* SiTi2 (P4/nmm, tetragonal): vdW-DF-cx D(E) averaged from about 0.2 eV below to about 0.2 eV above E_F 0.910 states/eV per atom